Task: estimate the r2SCAN+rVV10 result for monoclinic (P21/c) ZrO2 with Nd on 6.25% of the cation sites and compensating vacancies on 1.56% of the O sites (clamped to the polar phase's (001) plane at +2% biaxial strain, in its own lowest orientation, one quasi-random Zr30Nd2O63 cell).
Answer: ECN(Nd) 6.2, mean interatomic distance from Nd to its bonded neighbors 2.316 angstrom, ECN(Zr) 6.6, mean interatomic distance from Zr to its bonded neighbors 2.139 angstrom, ECN(O) 3.4 and mean interatomic distance from O to its bonded neighbors 2.147 angstrom

Task: estimate the r2SCAN+rVV10 result for tetragonal (P42/nmc) HfO2 with Nd on 6.25% of the cation sites and compensating vacancies on 1.56% of the O sites (clamped to the polar phase's (111) plane at +2% biaxial strain, in its own lowest orientation, one quasi-random Hf30Nd2O63 cell) (remark: the tetragonal cell is distorted, and is tetragonal only on average).
Answer: ECN(Nd) 7.5, mean interatomic distance from Nd to its bonded neighbors 2.395 angstrom, ECN(Hf) 6.5, mean interatomic distance from Hf to its bonded neighbors 2.132 angstrom, ECN(O) 3.3 and mean interatomic distance from O to its bonded neighbors 2.143 angstrom

Q: What does r2SCAN+rVV10 give for polar orthorhombic (Pca21) Hf0.5Zr0.5O2 with Nd on 12.5% of the cation sites and compensating vacancies on 3.12% of the O sites (stress-free, one quasi-random Hf14Zr14Nd4O62 cell)?
A: The ECN(Nd) is 6.8, the mean interatomic distance from Nd to its bonded neighbors is 2.366 angstrom, the ECN(Hf) is 6.5, the mean interatomic distance from Hf to its bonded neighbors is 2.124 angstrom, the ECN(Zr) is 6.5 and the mean interatomic distance from Zr to its bonded neighbors is 2.144 angstrom.

Task: estimate the r2SCAN+rVV10 result for polar orthorhombic (Pca21) HfO2 with Nd on 18.8% of the cation sites and compensating vacancies on 4.69% of the O sites (stress-free, one quasi-random Hf26Nd6O61 cell) (remark: the polar phase is strongly distorted).
Answer: ECN(Nd) 6.9, mean interatomic distance from Nd to its bonded neighbors 2.381 angstrom, ECN(Hf) 6.5, mean interatomic distance from Hf to its bonded neighbors 2.129 angstrom, ECN(O) 3.3 and mean interatomic distance from O to its bonded neighbors 2.152 angstrom